- monoclinic Mg₃SeS₂ (Cc): DD-RSH-CAM computed DD-RSH-CAM band gap 5.08 eV